First-principles data

Q: What does PBEsol give for the band of the Ga-O stretch of O bonded to Ga and Mo (mixed with the Mo-O stretch of O bonded to Ga and Mo; one mode per cell) at the reacting site after the step O-MoO2Cl* + H2O → O-MoO2(OH)* + HCl (earlier: MoO2Cl2 binds at O-H and loses Cl as HCl) on a-InGaZnO4 with 6.9 surface OH sites per nm² (lateral cell size 1.2 nm²) (remark: such values missed their lab check in r2SCAN+rVV10; one small patch, and a learned potential made the glass; the product may have lower forms)?
A: The ω_harm is 507 cm-1.